Calculated properties

* NaBi₃O₄Br₂(001) (Amm2): DFT-r2SCAN γ_surf 0.3 J/m²
* Sc₂SnO₂(102) (I4/mmm): DFT-r2SCAN γ_surf 0.9 J/m²
* Nb3GaSi (Cmmm), (130) surface: DFT-r2SCAN γ_surf 2.6 J/m²
* Hf₃Zr₆N(150) (Cmc2₁): DFT-r2SCAN γ_surf 1.9 J/m²
* Th2C (R-3m), (10-17) surface: DFT-r2SCAN γ_surf 1.0 J/m²
* Mg₄PdAl₃Cr₄S₁₆(111) (P2/m): DFT-r2SCAN γ_surf 0.8 J/m²
* KBaAsO₄(210) (Pnma): DFT-r2SCAN γ_surf 0.5 J/m²
* Zr4Sb3 (I-43d), (310) surface: DFT-r2SCAN γ_surf 1.2 J/m²